Crystal, System, Method, Remark, Harmonic frequency [1/cm]
amorphous SiO2 with a surface OH density of 4.1 nm⁻², "band of the Si-O stretch of OH bonded to Si (the lower in wavenumber of 2 such; one mode per cell) at the reacting site after the step O-H* + O-MoOCl3* → (O)2MoOCl2* + HCl (earlier: MoOCl4 binds at O-H and loses Cl as HCl), in-plane cell area of 1.5 nm²", rev-vdW-DF2, "such values missed their lab check in r2SCAN+rVV10; one small patch, and a learned potential made the glass; the product may have lower forms", 892